At the r²SCAN+rVV10 level, K2ZnSi2O6 (space group C2221) shows a mass per unit volume of 3.19 g/cm³, an energy relative to the most stable decomposition products of -19 meV atom⁻¹ and a cohesive energy (E_coh) of 5.36 eV/atom. According to r²SCAN+rVV10, LaY3Se4 (space group R-3m) has a net spin moment of 0.0 μB/atom.